Calculated properties

- ZB InP: HSE06 with spin-orbit coupling valley splitting of the valence edge in HSE06 0.000 meV, excess of the least direct gap over the band gap with spin-orbit coupling in HSE06 0.00 eV
- AgMg2GaTe4 in #121: HSE06 with spin-orbit coupling valley splitting of the valence edge in HSE06 0.000 meV, excess of the least direct gap over the band gap with spin-orbit coupling in HSE06 0.00 eV
- Ga3AlP4 in #121: HSE06 with spin-orbit coupling valley splitting of the valence edge in HSE06 0.000 meV, excess of the least direct gap over the band gap with spin-orbit coupling in HSE06 0.02 eV